SrNb2O6 (space group P-31m, #162), -2.4% biaxial strain in (0001), no Poisson relaxation | vdW-DF2 | effective mass of electrons 1.40 m_0
C5H10CdN4O4S2 (space group P2_12_12_1, #19), pressurized to 6 GPa | r²SCAN+D4 | effective mass of electrons 3.17 m_0
CaAlCl6 (space group Fm-3m, #225) | PET-MAD-S 1.6 (machine-learned potential) | average volume per atom 32 Å3/atom
V6GaN (space group R-3, #148) | hybrid DFT (HSE06) | density of electronic states g(E) within roughly 0.2 eV on either side of the Fermi level 0.552 states/eV per atom